{"formula": "In2SeS", "sg": "P-3m1", "case": "sheet, 3 layers", "xc": "HSE06@PBE", "remark": "doubtful", "ionization energy [eV]": 6.0}
{"formula": "boron nitride (BN)", "sg": "Fmm2", "case": "nanosheet, 1 ML", "xc": "LDA", "remark": "doubtful: it includes the strain energy of another functional's geometry", "cleavage energy [J/m²]": 0.1}
{"formula": "InAl₂F₉", "sg": "P3̄m1", "xc": "PBEsol", "volume [Å³ per atom]": 14}
{"formula": "face-centered cubic ruthenium (110) surface", "case": "9.3 Å thick", "xc": "PBE", "density of states within about 0.2 eV of the Fermi level [states/eV per atom]": 1.336}